Computed values

Crystal & Symmetry & Case & Method & Remark & Result \\
\hline
ordered In$_{0.5}$Ga$_{0.5}$Se$_{0.75}$Te$_{0.25}$ & P3m1 & +3.38% shear deformation between [11$\bar{2}$0] and [1$\bar{1}$00] & PBE+D3(BJ) & - & average nearest-neighbor distance 2.596 angstrom; minimum distance from Se to its nearest neighbors 2.523 angstrom; longest Se bond length in the first coordination shell 2.654 angstrom \\
PdNiSi2 & Pmn21 & +3% uniaxial strain along [001], other dimensions held & LDA & - & average nearest-neighbor distance 2.341 angstrom; minimum distance from Si to its nearest neighbors 2.332 angstrom; longest Si bond length in the first coordination shell 2.708 angstrom \\
ordered Mg$_{1.5}$Cd$_{1.5}$As$_2$ & P$\bar{4}$2m & in the Mg$_3$Cd$_3$P$_4$ lattice & PBEsol & - & average nearest-neighbor distance 2.601 angstrom; average nearest-neighbor distance at the 6-coordinate As site 2.621 angstrom \\
lanthanum aluminum oxide & P3m1 & in the GdAlO$_3$ lattice & PBE+D3(BJ) & - & average nearest-neighbor distance 2.021 angstrom; average nearest-neighbor distance at the 6-coordinate La site 2.335 angstrom \\
Ta$_2$Ni & I4/mcm & in the Zr$_2$Ni lattice & PBEsol & - & average nearest-neighbor distance 2.682 angstrom; average nearest-neighbor distance at the 15-coordinate Ta site 3.118 angstrom \\
bismuth trichloride & - & atomically thin sheet, uniaxially strained in-plane by +1.6%, normal to a shortest lattice vector, remaining dimensions unchanged & PBE & - & average nearest-neighbor distance 2.754 angstrom; thickness between the outermost atoms 3.127 angstrom; minimum distance from Cl to its nearest neighbors 2.754 angstrom; longest Cl bond length in the first coordination shell 2.757 angstrom \\
hafnium(IV) selenide & - & atomically thin sheet, under an in-plane biaxial strain of +2% & PBEsol & - & average nearest-neighbor distance 2.671 angstrom; thickness between the outermost atoms 3.074 angstrom; minimum distance from Se to its nearest neighbors 2.671 angstrom; longest Se bond length in the first coordination shell 2.671 angstrom \\
B2 NiGa & Pm$\bar{3}$m & in the NiAl lattice & PBEsol & - & average nearest-neighbor distance 2.479 angstrom; average nearest-neighbor distance at the 8-coordinate Ga site 2.479 angstrom \\
In4GaPSb4 & Cm & +2% biaxial strain in the (010) plane, other dimensions held & PBE & - & average nearest-neighbor distance 2.724 angstrom; minimum distance from Sb to its nearest neighbors 2.726 angstrom; longest Sb bond length in the first coordination shell 2.941 angstrom \\
ordered Al$_{0.25}$In$_{0.25}$Ga$_{0.5}$Sb & Pm & +1.6% (001) biaxial strain, out-of-plane dimension fixed & PBE & doubtful: the k-mesh, or the interpolation on it, may be too coarse & average nearest-neighbor distance 2.740 angstrom; minimum distance from In to its nearest neighbors 2.861 angstrom; longest In bond length in the first coordination shell 2.880 angstrom \\
ZnSiH$_6$ & Imma & in the ZnGeH$_6$ lattice & PBE & - & average nearest-neighbor distance 1.635 angstrom; average nearest-neighbor distance at the 6-coordinate Si site 1.638 angstrom \\
ideal β-cristobalite germanium oxide & - & - & PBEsol & doubtful & average nearest-neighbor distance 1.735 angstrom; lattice parameter a 8.016 angstrom; average nearest-neighbor distance at the 4-coordinate Ge site 1.735 angstrom \\
Ag2PbPBr & Cmmm, #65 & at the lattice parameters of K2PbPBr & r²SCAN & - & average nearest-neighbor distance 2.675 angstrom; average nearest-neighbor distance at the 8-coordinate Ag site 3.497 angstrom \\
Sr$_2$ZrSnO$_6$ & I4/m & +2.25% (001) biaxial strain, out-of-plane dimension fixed & r²SCAN & - & average nearest-neighbor distance 2.200 angstrom; minimum distance from Zr to its nearest neighbors 2.082 angstrom; longest Zr bond length in the first coordination shell 2.121 angstrom \\
SnSiGe2 & Pm & +4.5% shear strain between [001] and [010] & PBE & - & average nearest-neighbor distance 2.484 angstrom; minimum distance from Sn to its nearest neighbors 2.623 angstrom; longest Sn bond length in the first coordination shell 2.701 angstrom \\
Ba$_2$PdO$_3$ & Immm & +3% (001) biaxial strain, out-of-plane dimension fixed & r²SCAN & - & average nearest-neighbor distance 2.271 angstrom; minimum distance from Pd to its nearest neighbors 2.063 angstrom; longest Pd bond length in the first coordination shell 2.114 angstrom \\
TiS2 & - & sheet, on the lattice of TiSe2 & PBE & - & average nearest-neighbor distance 2.458 angstrom; thickness between the outermost atoms 2.736 angstrom; average nearest-neighbor distance at the 3-coordinate S site 2.458 angstrom \\
MoCo2 & Fd-3m & on the lattice of NbCo2 & PBEsol & - & average nearest-neighbor distance 2.485 angstrom; average nearest-neighbor distance at the 16-coordinate Mo site 2.786 angstrom \\
lanthanum orthoferrite & P3m1 & in the LaScO$_3$ lattice & PBEsol & - & average nearest-neighbor distance 2.101 angstrom; average nearest-neighbor distance at the 4-coordinate Fe site 2.053 angstrom \\
GaSnSbS$_4$ & - & atomically thin sheet & r²SCAN & - & average nearest-neighbor distance 2.644 angstrom; thickness between the outermost atoms 9.534 angstrom; lattice parameter a 3.805 angstrom; average nearest-neighbor distance at the 6-coordinate Ga site 2.589 angstrom \\
Li$_2$FeP$_2$Se$_6$ & P312 & in the Li$_2$FeP$_2$S$_6$ lattice & PBEsol & doubtful & average nearest-neighbor distance 2.285 angstrom; avg. 1NN shell distance (Se site) 2.199 angstrom \\
ordered In$_{0.5}$Al$_{0.5}$P & R3m & +2.4% strain along [11$\bar{2}$0], no Poisson relaxation & r²SCAN & - & average nearest-neighbor distance 2.438 angstrom; minimum distance from Al to its nearest neighbors 2.366 angstrom; longest Al bond length in the first coordination shell 2.466 angstrom \\
ordered W$_{0.25}$Mo$_{0.75}$S$_{0.75}$Se$_{1.25}$ & P3m1 & +3% (0001) biaxial strain, out-of-plane dimension fixed & PBE+D3(BJ) & - & average nearest-neighbor distance 2.490 angstrom; minimum distance from Se to its nearest neighbors 2.537 angstrom; longest Se bond length in the first coordination shell 2.555 angstrom \\
Zn$_3$O$_4$ & Fd$\bar{3}$m & in the Ni$_3$O$_4$ lattice & PBEsol & - & average nearest-neighbor distance 1.868 angstrom; avg. 1NN shell distance (Zn site) 1.919 angstrom \\